Calculated properties

According to CCSD(T) with measured sublimation enthalpies, the reaction W(C6H6)2(g) + 18 CH3CH2OH(g) → W(s) + 18 CH3CHO(g) + 12 CH4(g) has a reaction enthalpy at 298 K of -0.13 eV.
According to ωB97M-V with measured sublimation enthalpies, the reaction Ru(dmbd)(CO)3(g) + 17/3 O3(g) → Ru(s) + 6 CO2(g) + 3 CO(g) + 5 H2O(g) (dmbd: 2,3-dimethylbutadiene) (remark: this method missed its lab check) has a reaction enthalpy at 298 K of -45.99 eV.
At the ωB97M-V with measured sublimation enthalpies level, the reaction Rh(hfac)(CO)2(g) + 3/8 Al(CH3)3(g) → Rh(s) + 3/8 Al(hfac)(CH3)2(g) + 1/2 Hhfac(g) + 3/8 CH2CF2(g) + 9/4 CO(g) (Hhfac: hexafluoroacetylacetone (enol), hfac: hexafluoroacetylacetonate) (remark: this method missed its lab check) shows a reaction enthalpy at 298 K of -0.17 eV.
At the ωB97M-V with measured sublimation enthalpies level, the reaction Ir(C2H4)2(acac)(g) + 7/2 O2(g) → Ir(s) + 9 CO(g) + 15/2 H2(g) (acac: acetylacetonate) (remark: this method missed its lab check) shows a reaction enthalpy at 298 K of -7.25 eV.
At the CCSD(T) with measured sublimation enthalpies level, the reaction Ni(tmeda)Cl2(g) + 4/21 O3(g) → Ni(s) + 6/7 tmeda(g) + 2/7 HCN(g) + 4/7 CO(g) + 2 HCl(g) (tmeda: tetramethylethylenediamine) shows a reaction enthalpy at 298 K of 0.94 eV.
At the ωB97M(2) with measured sublimation enthalpies level, the reaction Cu(hfac)2(g) + 7 N2O(g) → Cu(s) + 5/2 CF4(g) + 7/2 CO2(g) + 4 CO(g) + 7 N2(g) + 2 HF(g) (hfac: hexafluoroacetylacetonate) (remark: the same calculation in ωB97M-V missed its lab check) shows a reaction enthalpy at 298 K of -22.19 eV.
According to ωB97M-V with measured sublimation enthalpies and rev-vdW-DF2's formation energy of the solid, the reaction Sc(N(CH3)2)3(g) + SiH2Cl2(g) → ScSi(s) + 3 CH3NCH2(g) + 3/2 H2(g) + 2 HCl(g) (remark: this method missed its lab check) has a reaction enthalpy at 298 K of 3.67 eV.